Calculated properties

formula & symmetry & method & remark & calculated band gap with spin-orbit coupling [eV] & observed \\
\hline
Er5Pt2Bi & I4/mcm, No. 140 & r²SCAN & 4f levels left out & 0.00 & - \\
Mn2CuSb3 & P-4m2, No. 115 & r²SCAN & - & 0.00 & - \\
AgSnTe3 & C2/m, No. 12 & r²SCAN+rVV10 & - & 0.00 & - \\
NiRh6Ir2 & P-1, No. 2 & r²SCAN & - & 0.00 & - \\
Fe2Pt9Ag & P4/mmm, No. 123 & r²SCAN & - & 0.00 & - \\
Ca2YScTe4 & P2/m, No. 10 & HSE06 & - & 0.00 & - \\
TaBSe & R-3m, No. 166 & HSE06 & - & 0.00 & - \\
YPt7Ge2 & I4/mmm & r²SCAN & - & 0.00 & - \\
Sc4RhAu2Zn & R-3m, No. 166 & r²SCAN & - & 0.00 & - \\
Ru5Pt & Amm2, No. 38 & r²SCAN & - & 0.00 & - \\
BaRu4Sb12 & Im-3 & r²SCAN & - & 0.00 & band gap = 0 eV (filled skutterudite, a metal, no gap) \\
Rh3Pt2B2 & C2/m, No. 12 & r²SCAN & - & 0.00 & - \\